First-principles data

r2SCAN run on InGaZnO4 in P2/m, N_{O} center, Ga and Zn ordered in rows, charge -1, Cs symmetry finished: mean distance from N to 2 Ga neighbours (for the defect's N) = 1.874 Å, net spin moment = 0 μB